## zinc-blende GaAs (space group F-43m), As on Ga's site next to Te on As's site, charge 0, spin 1/2, about C3v symmetry, nucleus: Te with 3 Ga at 2.63 Å, part of the defect, 3.43 Å from the atom with the most spin
PBEsol on HSE06 geometries results
remark: the isotropic part lacks core polarization; in a test radical the isotropic part was over 25% off the all-electron value
isotropic ¹²⁵Te hyperfine coupling a: -20.5 MHz
anisotropic ¹²⁵Te hyperfine constant b (A∥ = a + 2b): -16.7 MHz

## zinc blende gallium(III) phosphide, substitutional O on the P site neighboring substitutional Te on the P site, charge +1, spin 1/2, about C1 symmetry, nucleus: Te with 4 Ga at 2.63 to 2.67 Å, part of the defect, 4.43 Å from the atom with the most spin
DD-PBE0 on HSE06 geometries results
remark: this charge is never the stable one; the isotropic part lacks core polarization
isotropic ¹²⁵Te hyperfine coupling a: -0.87 MHz
anisotropic ¹²⁵Te hyperfine constant b (A∥ = a + 2b): -9.27 MHz

## diamond cubic elemental silicon (space group Fd$\bar{3}$m), substitutional Ge impurity neighboring a substitutional Te impurity, charge +1, spin 1/2, about C3v symmetry, nucleus: Te with 3 Si at 2.63 to 2.64 Å and 1 Ge at 2.73 Å, part of the defect, 2.73 Å from the atom with the most spin
DD-PBE0 on HSE06 geometries results
remark: probably depends on the cell's size; sensitive to the k-mesh; the isotropic part lacks core polarization
isotropic ¹²⁵Te hyperfine coupling a: -3256 MHz
anisotropic ¹²⁵Te hyperfine constant b (A∥ = a + 2b): 1.20 MHz